Computed values

We ran HSE06 on Nb2TaMo (Pmmm) (on the lattice of Nb2WMo) and found that its density of states within about 0.2 eV of the Fermi energy is 0.879 states/eV per atom and its mean Fermi velocity ⟨vF⟩ is 6.986 10⁵ m/s.
When Pt2Re (Cmcm, No. 63) is calculated with HISS, the density of states within about 0.2 eV of the Fermi energy is 0.423 states/eV per atom.
When Sc2CdGa3 (P3m1) is calculated with r2SCAN, the density of states within about 0.2 eV of the Fermi energy is 0.409 states/eV per atom, the polarization-averaged intraband plasma energy is 3.330 eV, the Drude ħω_p (ab-plane component) is 3.832 eV, the bare c-axis plasma frequency ωp,c is 1.976 eV, the ρ × λ (directional average) is 21.31 10⁻¹⁶ Ω m² and the ρλ perpendicular to the c-axis is 16.27 10⁻¹⁶ Ω m².
When NbSi6W2 (Fmmm, No. 69) is calculated with HISS, the density of states within about 0.2 eV of the Fermi energy is 0.215 states/eV per atom.
We ran LDA (VWN) on AlCo2Ga (Fm-3m, No. 225) and found that its density of states within about 0.2 eV of the Fermi energy is 0.603 states/eV per atom and its mean Fermi velocity ⟨vF⟩ is 2.832 10⁵ m/s.
We ran r2SCAN on Ba2MgSr (P4/mmm, No. 123) and found that its density of states within about 0.2 eV of the Fermi energy is 1.167 states/eV per atom, its mean Fermi velocity ⟨vF⟩ is 2.736 10⁵ m/s, its polarization-averaged intraband plasma energy is 2.552 eV, its Drude ħω_p (ab-plane component) is 2.639 eV, its bare c-axis plasma frequency ωp,c is 2.368 eV and its ρ × λ (directional average) is 27.15 10⁻¹⁶ Ω m².
We ran HISS on AgAuInPd (I-4m2, No. 119) (under biaxial strain of -1.2% in the (100) plane) and found that its density of states within about 0.2 eV of the Fermi energy is 0.276 states/eV per atom, its mean Fermi velocity ⟨vF⟩ is 13.20 10⁵ m/s, its strain energy Es is 1.325 meV atom⁻¹ and its ⟨σ∥⟩ (tension positive) is -1.184 GPa.
When Ni3C (R-3c) is calculated with r2SCAN, the density of states within about 0.2 eV of the Fermi energy is 0.625 states/eV per atom.
When Mo4Nb3Ta (P4/mmm, No. 123) is calculated with r²SCAN+SOC, the density of states within about 0.2 eV of the Fermi energy is 0.570 states/eV per atom.
When AgBi2CuIn2 (F222, No. 22) is calculated with r²SCAN+SOC, the density of states within about 0.2 eV of the Fermi energy is 0.407 states/eV per atom.
When C4TaZr3 (Pm-3m, No. 221) is calculated with r2SCAN, the density of states within about 0.2 eV of the Fermi energy is 0.193 states/eV per atom.
When AlPt (P3m1, No. 156) is calculated with r2SCAN, the density of states within about 0.2 eV of the Fermi energy is 0.347 states/eV per atom, the polarization-averaged intraband plasma energy is 4.793 eV, the Drude ħω_p (ab-plane component) is 5.019 eV, the bare c-axis plasma frequency ωp,c is 4.307 eV, the ρ × λ (directional average) is 14.75 10⁻¹⁶ Ω m² and the ρλ perpendicular to the c-axis is 13.05 10⁻¹⁶ Ω m².
We ran HSE06 on CuGaTiZn (Pmmm, No. 47) (using the TiAuZnGa cell parameters) (remark: doubtful: the k-mesh, or the interpolation on it, may be too coarse) and found that its density of states within about 0.2 eV of the Fermi energy is 0.531 states/eV per atom and its mean Fermi velocity ⟨vF⟩ is 4.759 10⁵ m/s.
We ran PBEsol on beta-CuPd and found that its density of states within about 0.2 eV of the Fermi energy is 0.994 states/eV per atom, its mean Fermi velocity ⟨vF⟩ is 3.098 10⁵ m/s, its polarization-averaged intraband plasma energy is 5.972 eV and its ρ × λ (directional average) is 8.552 10⁻¹⁶ Ω m².
We ran MS1 on CuMoTi2 (P4/mmm, No. 123) (using the Ti2MoAl cell parameters) and found that its density of states within about 0.2 eV of the Fermi energy is 0.988 states/eV per atom and its mean Fermi velocity ⟨vF⟩ is 3.260 10⁵ m/s.
When SrMgAl2Ge2 (P-3m1) is calculated with r2SCAN, the density of states within about 0.2 eV of the Fermi energy is 0.279 states/eV per atom, the polarization-averaged intraband plasma energy is 5.821 eV, the Drude ħω_p (ab-plane component) is 6.913 eV, the bare c-axis plasma frequency ωp,c is 2.463 eV, the ρ × λ (directional average) is 16.04 10⁻¹⁶ Ω m² and the ρλ perpendicular to the c-axis is 11.85 10⁻¹⁶ Ω m².
We ran HISS+SOC on B2MgRh2 (I4/mmm, No. 139) and found that its density of states within about 0.2 eV of the Fermi energy is 0.100 states/eV per atom.
When RuTiW2 (Immm, No. 71) is calculated with optB88-vdW, the density of states within about 0.2 eV of the Fermi energy is 0.638 states/eV per atom and the mean Fermi velocity ⟨vF⟩ is 5.196 10⁵ m/s.
When Ir2ZnZr (Fm-3m, No. 225) (using the ZrCu2Zn cell parameters) is calculated with SOGGA, the density of states within about 0.2 eV of the Fermi energy is 0.097 states/eV per atom, the polarization-averaged intraband plasma energy is 2.179 eV and the ρ × λ (directional average) is 65.11 10⁻¹⁶ Ω m².
We ran optB88-vdW on BaK2O4Pt (I-4m2, No. 119) and found that its density of states within about 0.2 eV of the Fermi energy is 1.439 states/eV per atom.
We ran PBEsol on Ge2Ni2PdV (P4mm, No. 99) and found that its density of states within about 0.2 eV of the Fermi energy is 0.938 states/eV per atom.
When NbZr2CN2 (Imm2) (on the lattice of HfZr2CN2) is calculated with r2SCAN, the density of states within about 0.2 eV of the Fermi energy is 0.318 states/eV per atom, the polarization-averaged intraband plasma energy is 6.177 eV and the ρ × λ (directional average) is 10.06 10⁻¹⁶ Ω m².
We ran r2SCAN on AgAuInZn (F-43m, No. 216) and found that its density of states within about 0.2 eV of the Fermi energy is 0.195 states/eV per atom and its mean Fermi velocity ⟨vF⟩ is 15.02 10⁵ m/s.
When N2NbTa (Pmc2_1, No. 26) is calculated with r2SCAN, the density of states within about 0.2 eV of the Fermi energy is 0.261 states/eV per atom.
When ZrTaSi (P-62m) is calculated with r²SCAN+D3(BJ)-ATM+SOC, the density of states within about 0.2 eV of the Fermi energy is 0.713 states/eV per atom.
We ran HSE06 on InScO2 (R-3m) and found that its density of states within about 0.2 eV of the Fermi energy is 0.175 states/eV per atom and its mean Fermi velocity ⟨vF⟩ is 3.783 10⁵ m/s.
When AlCo2Ga2 (P-3m1, No. 164) is calculated with HSE06, the density of states within about 0.2 eV of the Fermi energy is 0.552 states/eV per atom, the G_Hill is 74.15 GPa, the E_VRH is 192.2 GPa, the elastic stiffness coefficient c11 is 260.4 GPa, the elastic stiffness coefficient c12 is 113.0 GPa and the elastic stiffness coefficient c13 is 82.91 GPa.
We ran LDA+SOC on AuIn2Pd (P-3m1, No. 164) (under biaxial strain of +3% in the (0001) plane) and found that its density of states within about 0.2 eV of the Fermi energy is 0.420 states/eV per atom and its mean Fermi velocity ⟨vF⟩ is 9.035 10⁵ m/s.
We ran HSE06 on V3Mo5 (P4/mmm) and found that its density of states within about 0.2 eV of the Fermi energy is 0.446 states/eV per atom.
We ran LDA (VWN) on BiIn2 (P6_3/mmc, No. 194) and found that its density of states within about 0.2 eV of the Fermi energy is 0.425 states/eV per atom.
When CHfZr3 (Pm-3m, No. 221) is calculated with r2SCAN, the density of states within about 0.2 eV of the Fermi energy is 1.129 states/eV per atom, the G_Hill is 61.49 GPa, the E_VRH is 159.9 GPa, the elastic stiffness coefficient c11 is 211.2 GPa, the elastic stiffness coefficient c12 is 94.89 GPa and the elastic stiffness coefficient c44 is 63.79 GPa.
When MgTi2Ir3 (P4/mmm) is calculated with HSE06, the density of states within about 0.2 eV of the Fermi energy is 0.366 states/eV per atom, the G_Hill is 102.7 GPa, the E_VRH is 259.0 GPa, the elastic stiffness coefficient c11 is 387.6 GPa, the elastic stiffness coefficient c12 is 63.69 GPa and the elastic stiffness coefficient c13 is 122.3 GPa.